Calculated properties

Compound	System	Method	⟨d(Li–O)⟩ over 3 O neighbors of the defect Li [angstrom]
alpha-Al2O3	Li_Al, q = -2, point group C3	RPBE at r²SCAN's lattice	1.900